{"formula": "In3GaTe4", "case": "sheet", "xc": "BLYP", "ionization potential (IP) [eV]": 5.1}
{"formula": "SnSb2S2Te2", "case": "sheet, -1% biaxial strain in its plane", "xc": "HSE06@PBE", "remark": "doubtful", "ionization potential (IP) [eV]": 4.5}
{"formula": "SnGeBi4Te8", "case": "atomically thin sheet", "xc": "RPBE", "remark": "doubtful", "ionization potential (IP) [eV]": 5.1}
{"formula": "ZrPtS4", "case": "atomically thin sheet, uniaxially strained in-plane by -1%, normal to a shortest lattice vector", "xc": "LDA", "ionization potential (IP) [eV]": 6.0}
{"formula": "In2SeS", "case": "atomically thin sheet", "xc": "PBE", "remark": "doubtful", "ionization potential (IP) [eV]": 6.2}
{"formula": "GeBiSbTe4", "case": "atomically thin sheet", "xc": "PBEsol", "remark": "doubtful", "ionization potential (IP) [eV]": 5.0}
{"formula": "SnSe", "case": "atomically thin sheet", "xc": "PBEsol", "remark": "doubtful", "ionization potential (IP) [eV]": 4.1}
{"formula": "InTe", "case": "atomically thin sheet", "xc": "PBE0@PBE", "ionization potential (IP) [eV]": 5.7}
{"formula": "SnPtSe4", "case": "atomically thin sheet", "xc": "PBE", "ionization potential (IP) [eV]": 5.5}
{"formula": "SnSSe", "case": "atomically thin sheet", "xc": "r2SCAN", "remark": "doubtful", "ionization potential (IP) [eV]": 6.7}
{"formula": "ZrTiSn2Se8", "case": "atomically thin sheet", "xc": "PBEsol", "ionization potential (IP) [eV]": 5.8}
{"formula": "BiSbSe3", "case": "sheet", "xc": "r2SCAN", "remark": "doubtful", "ionization potential (IP) [eV]": 5.9}
{"formula": "InSbSe3", "case": "atomically thin sheet", "xc": "LDA", "remark": "doubtful", "ionization potential (IP) [eV]": 5.9}
{"formula": "WMoS4", "case": "sheet, -1.5% biaxial strain in its plane", "xc": "HSEsol", "ionization potential (IP) [eV]": 6.2}
{"formula": "ZnCdP2S6", "case": "atomically thin sheet, strained -2% along both in-plane axes", "xc": "PBE", "ionization potential (IP) [eV]": 6.1}
{"formula": "ZrSSe", "case": "sheet", "xc": "HSEsol", "remark": "doubtful", "ionization potential (IP) [eV]": 6.3}
{"formula": "GaS", "case": "atomically thin sheet", "xc": "HSE06", "ionization potential (IP) [eV]": 6.8}
{"formula": "Sn2S3Se", "case": "atomically thin sheet, +3% uniaxial strain along the shortest lattice vector", "xc": "HSE06", "ionization potential (IP) [eV]": 7.0}
{"formula": "ZrTiSeS3O2", "case": "atomically thin sheet", "xc": "PBEsol", "remark": "doubtful", "ionization potential (IP) [eV]": 5.2}
{"formula": "WSeTe", "case": "atomically thin sheet", "xc": "TPSS", "remark": "doubtful", "ionization potential (IP) [eV]": 5.3}
{"formula": "VReS2Se2", "case": "atomically thin sheet, at the lattice parameters of MoReS2Se2", "xc": "PBEsol", "remark": "doubtful", "ionization potential (IP) [eV]": 5.7}
{"formula": "As2Se3", "case": "sheet, -1.2% uniaxial strain along a shortest lattice vector", "xc": "LDA", "ionization potential (IP) [eV]": 5.2}
{"formula": "LiAlI4", "case": "atomically thin sheet", "xc": "LDA", "ionization potential (IP) [eV]": 6.0}
{"formula": "Sc2SeTe2", "case": "atomically thin sheet", "xc": "r2SCAN", "ionization potential (IP) [eV]": 5.6}